formula & space group & functional & magnetization M [Bohr magnetons per atom] \\
\hline
Be₄KN₄Y & P4/mcc, tetragonal & r²SCAN+rVV10 & 0.00 \\
AuKRb₂Se₂ & R3m, rhombohedral & PBEsol & 0.00 \\
ZrTa5B4C4 & R-3m & r2SCAN & 0.00 \\
InKS₆Tl₈ & I4/m, tetragonal & r²SCAN+rVV10 & 0.00 \\
LuY2H4 & P-3m1 & r2SCAN & 0.17 \\
Ba₂O₆TeTi & R3, rhombohedral & r2SCAN & 0.00 \\
PbFe4As10O22 & P-1 & r²SCAN+U+rVV10 & 0.00 \\
BaMnO₂ & P3₁21, trigonal & r2SCAN & 0.00 \\